Simulation summary

## reaction SnH2F(g) + e⁻ → SnHF⁺(g) + H(g) + 2e⁻
ωB97M-V//ωB97X-D3(BJ) results
remark: not checked against measurements
thermochemical onset at 0 K: 10.90 eV

## gas-phase reaction e + Si2HCl5 → Si(SiCl3)Cl2 + H⁺ + 2e, parent molecule: pentachlorodisilane
ωB97M-V//ωB97X-D3(BJ) results
remark: not checked against measurements
thermochemical onset at 0 K: 17.20 eV

## dissociative ionization of gaseous Ni(C2H4)(CO)2 by electron impact to give Ni(CO)2 + C2H4⁺ + 2 e⁻
B2GP-PLYP-D3(BJ)//ωB97X-D3(BJ) results
remark: not checked against measurements
thermochemical onset at 0 K: 11.84 eV

## the gas-phase dissociative ionization e⁻ + AlCl2(dmae) → AlCl(dmae)⁺ + Cl + 2 e⁻, dmae: 2-dimethylaminoethoxo
r2SCAN-D4//ωB97X-D3(BJ) results
remark: not checked against measurements
thermochemical onset at 0 K: 11.01 eV

## gas-phase dissociative ionization e⁻ + NEt2 → CH3CH2NCH2⁺ + CH3 + 2 e⁻, parent molecule: diethylaminyl radical
PBE0-D3(BJ)//ωB97X-D3(BJ) results
remark: not checked against measurements
thermochemical onset at 0 K: 9.84 eV

## reaction COF2(g) + e⁻ → CF2⁺(g) + O(g) + 2e⁻
B2GP-PLYP-D3(BJ)//ωB97X-D3(BJ) results
remark: not checked against measurements
thermochemical onset at 0 K: 18.01 eV

## gas-phase dissociative electron attachment e⁻ + BMe2(CH2tBu) → BMe2 + CH2tBu⁻
B2GP-PLYP-D3(BJ)//ωB97X-D3(BJ) results
remark: not checked against measurements
thermochemical onset at 0 K: 4.12 eV

## gas-phase ion-pair formation e⁻ + Ag(CNMe) → Ag⁺ + CNMe⁻ (as loosely held pieces) + e⁻, CNMe: methyl isocyanide
CCSD(T)//ωB97X-D3(BJ) results
remark: not checked against measurements
thermochemical onset at 0 K: 8.01 eV

## the gas-phase ion-pair formation e⁻ + PH(NH2) → PH⁺ + NH2⁻ + e⁻
PBE0-D3(BJ)//ωB97X-D3(BJ) results
remark: not checked against measurements; a structure keeps a stray imaginary mode
thermochemical onset at 0 K: 13.00 eV

## gas-phase dissociative ionization e⁻ + WOF4(NHMe2) → WOF4⁺ + HNMe2 + 2 e⁻
B2GP-PLYP-D3(BJ)//ωB97X-D3(BJ) results
remark: not checked against measurements
thermochemical onset at 0 K: 14.40 eV

## gas-phase dissociative ionization e⁻ + Zr(MeCp)2Me(OMe) → Zr(MeCp)2Me + OCH3⁺ (rearranged) + 2 e⁻
ωB97M-V//ωB97X-D3(BJ) results
remark: not checked against measurements
thermochemical onset at 0 K: 11.50 eV

## gas-phase dissociative ionization e⁻ + Rh(allyl)(CO) → Rh(CO)⁺ + allyl + 2 e⁻
B2GP-PLYP-D3(BJ)//ωB97X-D3(BJ) results
remark: not checked against measurements
thermochemical onset at 0 K: 11.04 eV

## the gas-phase dissociative electron attachment e⁻ + ZnMe(NHtBu) → Zn(NHtBu) + CH3⁻
B2GP-PLYP-D3(BJ)//ωB97X-D3(BJ) results
remark: not checked against measurements
thermochemical onset at 0 K: 3.22 eV

## gas-phase ion-pair formation e⁻ + SnMe2(vinyl) → SnMe2⁺ + C2H3⁻ + e⁻
B2GP-PLYP-D3(BJ)//ωB97X-D3(BJ) results
remark: not checked against measurements
thermochemical onset at 0 K: 9.06 eV

## gas-phase dissociative ionization e⁻ + Mg(NEtMe)(OH) → Mg(NEtMe) + OH⁺ + 2 e⁻
r2SCAN-D4//ωB97X-D3(BJ) results
remark: not checked against measurements
thermochemical onset at 0 K: 17.50 eV

## gas-phase dissociative ionization e⁻ + PMe2 → PMe + CH3⁺ + 2 e⁻
CCSD(T)//ωB97X-D3(BJ) results
remark: not checked against measurements
thermochemical onset at 0 K: 12.64 eV

## gas-phase reaction e + N2O → N2 + O⁺ + 2e, parent molecule: nitrous oxide
r2SCAN-D4//ωB97X-D3(BJ) results
thermochemical onset at 0 K: 15.91 eV

## gas-phase ion-pair formation e⁻ + 1,4-C6H4(NH2)2 → C6H6N⁺ (SMILES Nc1cc[c]cc1) + NH2⁻ + e⁻, parent molecule: 1,4-diaminobenzene
r2SCAN-D4//ωB97X-D3(BJ) results
remark: not checked against measurements
thermochemical onset at 0 K: 11.06 eV

## gas-phase reaction e + InBr2 → InBr + Br⁺ + 2e
B2GP-PLYP-D3(BJ)//ωB97X-D3(BJ) results
remark: not checked against measurements
thermochemical onset at 0 K: 13.06 eV

## gas-phase dissociative ionization e⁻ + Se(vinyl)Cl → Se(vinyl) + Cl⁺ + 2 e⁻
PBE0-D3(BJ)//ωB97X-D3(BJ) results
remark: not checked against measurements
thermochemical onset at 0 K: 15.54 eV

## dissociative ionization of gaseous VO(OH) by electron impact to give VO + OH⁺ + 2 e⁻
B2GP-PLYP-D3(BJ)//ωB97X-D3(BJ) results
remark: not checked against measurements
thermochemical onset at 0 K: 17.39 eV

## the gas-phase ion-pair formation e⁻ + CH3CHF2 → CHF2⁺ + CH3⁻ + e⁻, parent molecule: 1,1-difluoroethane
B2GP-PLYP-D3(BJ)//ωB97X-D3(BJ) results
remark: not checked against measurements
thermochemical onset at 0 K: 12.76 eV

## reaction Si(SiH3)Cl(g) + e⁻ → Si(SiH3)(g) + Cl⁻(g)
r2SCAN-D4//ωB97X-D3(BJ) results
remark: not checked against measurements
thermochemical onset at 0 K: 0.72 eV

## reaction MoOClBr(g) + e⁻ → MoClBr⁺(g) + O(g) + 2e⁻
ωB97M-V//ωB97X-D3(BJ) results
remark: not checked against measurements
thermochemical onset at 0 K: 15.12 eV

## gas-phase dissociative electron attachment e⁻ + InCl2(NEt2) → InCl2 + NEt2⁻
ωB97M-V//ωB97X-D3(BJ) results
remark: not checked against measurements
thermochemical onset at 0 K: 1.72 eV

## dissociative electron ionisation of an isolated AlF3(C2H4) molecule into AlF3⁺, neutral C2H4 and 2 outgoing electrons
ωB97M-V//ωB97X-D3(BJ) results
remark: not checked against measurements
thermochemical onset at 0 K: 14.87 eV

## gas-phase dissociative ionization e⁻ + HfCl3(SMe) → HfCl3 + SMe⁺ + 2 e⁻
PBE0-D3(BJ)//ωB97X-D3(BJ) results
remark: not checked against measurements
thermochemical onset at 0 K: 12.93 eV

## gas-phase dissociative electron attachment e⁻ + AlH(OtBu) → AlH + OtBu⁻
PBE0-D3(BJ)//ωB97X-D3(BJ) results
remark: not checked against measurements
thermochemical onset at 0 K: 1.82 eV

## gas-phase ion-pair formation e⁻ + In(vinyl)3 → In(vinyl)2⁺ + C2H3⁻ + e⁻
CCSD(T)//ωB97X-D3(BJ) results
remark: not checked against measurements
thermochemical onset at 0 K: 8.45 eV

## dissociative electron ionisation of an isolated ZrH3(SH) molecule into ZrH3⁺, neutral SH and 2 outgoing electrons
ωB97M-V//ωB97X-D3(BJ) results
remark: not checked against measurements
thermochemical onset at 0 K: 11.41 eV

## gas-phase dissociative electron attachment e⁻ + AlCl3(SMe2) → AlCl2(SMe2)⁻ (as loosely held pieces) + Cl
CCSD(T)//ωB97X-D3(BJ) results
remark: not checked against measurements
thermochemical onset at 0 K: 3.53 eV

## gas-phase ion-pair dissociation e⁻ + AsOBr → AsO⁺ + Br⁻ + e⁻
CCSD(T)//ωB97X-D3(BJ) results
remark: not checked against measurements
thermochemical onset at 0 K: 7.79 eV